Simulation summary

## MgZnSe2 [P-4m2], Pd on Zn's site, an ordered alloy
DD-RSH-CAM results
Pd–Se nearest-neighbour bond length for charge -2: 2.42 Å
Δr(Pd) from the lattice site, q = -2: 1.06 Å